First-principles data

formula & system & method & Cr-Si bond length (3 nearest Si atoms) [Å] & Cr–Si bond-stretching force constant (3 nearest Si neighbours) [eV/Å²] & Cr-C bond length (3 nearest C atoms) [Å] & Cr–C bond-stretching force constant (3 nearest C neighbours) [eV/Å²] & distance from Cr to each of its 4th through 6th closest C neighbors [Å] & Cr–C stretching force constant for the 4th to 6th nearest C atoms [eV/Å²] \\
\hline
4H-SiC & Cr at an interstitial site ($\mathrm{Cr_{i}}$), 4H polytype, charge +1, 1 unpaired electron & HSE06 & 2.11 & 14.7 & 2.13 & 9.5 & 2.25 & 4.7 \\